Simulation summary

When an Au$_{Ru}$ center (site 5 of 5) in Ir1 Ru1 (space group Cm) (sublattice concentration 1/15) is calculated with MACE-MPA-0 (machine-learned potential), the energy of substitution is 1.5 eV.

When a (100)-oriented Cu3 Hf1 Ti1 surface (space group P4/nmm) (slab thickness = 6.3 Å) is calculated with DFT (LDA), the DOS near E$_{F}$ (about ±0.2 eV) is 0.903 states/eV per atom.

We ran DFT (r2SCAN) on Co10 Ta3 V3 (space group Imm2) and found that its E$_{form}$ is 0.0 eV/atom.

When a H$_{O}$ center (2-fold site) in β-ZnMoO$_{4}$ (sublattice concentration 1/16) is calculated with DFT (r2SCAN), the energy of substitution is 3.9 eV.

When Cl6 Cs1 Li1 Te1 (space group P312) is calculated with DFT (LDA), the computed smallest valence-to-conduction band gap at the same k-point is 3.028 eV.

When a Zn$_{Cu}$ center in Co4 Cu1 Ti1 (space group F-43m) (sublattice concentration 1/4) is calculated with DFT-PBEsol (remark: doubtful), the total spin moment m$_{s}$ of the cell is 14.57 μB.

When a (110)-oriented Cd2 Hg1 S1 Se2 surface (space group Cmc2$_{1}$) (slab thickness = 12.8 Å) is calculated with rev-vdW-DF2, the CBM depth below vacuum is 4.9 eV.

We ran hybrid DFT (HSE06) on a (010)-oriented Nb1 O8 Ti2 V1 surface (space group Imm2) (slab thickness = 9.8 Å) and found that its net magnetization is 0.2 μB/atom.

We ran r2SCAN+D3(BJ)-ATM on a (110)-oriented Ru1 Zn1 Zr2 surface (space group P4/mmm) (slab thickness = 9.2 Å) and found that its work function Φ is 4.1 eV.

When a neutral V$_{Sc}$ center (site 4 of 4) in Ag2 Co1 Sc6 (space group Amm2) (relative to the pure elements, supercell of 27 atoms) is calculated with DFT-PBEsol, the formation energy is 1.8 eV.

When a N$_{O}$ center (5-fold site) in Au1 Co1 Na2 O4 (space group Amm2) (sublattice concentration 1/16) is calculated with HISS (remark: not the ground state), the computed largest eigenvalue gap in the neighborhood of the Fermi level is 3.808 eV, the computed occupied-unoccupied gap is 3.808 eV, the total spin moment m$_{s}$ of the cell is 9 μB and the maximum site-projected spin moment is 1.885 μB.

When a Ga$_{Zn}$ center in As2 Au1 La1 Zn1 (space group P3m1) (sublattice concentration 1/9) is calculated with DFT-PBEsol, the energy of substitution is 0.5 eV.